CsI2Br (space group Pnma), neutral Br interstitial, 32-atom cell, from the pure elements / r2SCAN+D3(BJ) (remark: doubtful: the cell, or its vacuum, may be too small for this result) / energy of formation: 0.21 eV
tetragonal GaZn2LiO4 (space group I-42m, no. 121), neutral Li vacancy, relative to the pure elements, supercell of 32 atoms / GGA-PBEsol / energy of formation: 5.01 eV
cubic PdFe4Hf (space group F-43m, no. 216), neutral Hf antisite on the Fe site, relative to the pure elements, supercell of 24 atoms / HSE06 (remark: doubtful: it includes the strain energy of another functional's geometry) / energy of formation: 1.51 eV
NbNi2Al (space group P63/mmc), neutral Ni-on-Nb antisite, 32-atom cell, from the pure elements / BLYP (remark: doubtful: it includes the strain energy of another functional's geometry) / energy of formation: 1.07 eV